First-principles data

HSE06 gives trigonal HfAlNbN3 in #164 (P-3m1 order with 0% unlike pairs) a DOS within ~0.4 eV of EF of 0.230 states/eV per atom.
rVV10 predicts that triclinic C18H16Cl2N4O2Se2 in #2 has a V/N of 10.9 A^3/atom.
r2SCAN+D4 predicts that orthorhombic C4H9NO3 in #19 has a theoretical VBM–CBM gap of 5.67 eV.
AM05 predicts that InBi in P-6m2 has an E_form of 0.05 eV atom⁻¹.
PBEsol gives hexagonal Zr6MnSn2 in #189 (at 8 GPa) a V/N of 19.5 A^3/atom.
r²SCAN predicts that tetragonal LaCoSb in #109 has a compression modulus of 91 GPa.
vdW-DF predicts that tetragonal Cr2NiAu in #123 has a magnetization M of 0.00 μ_B/atom.
r²SCAN predicts that monoclinic Zr10PdPt in #12 has a V/N of 21.4 A^3/atom.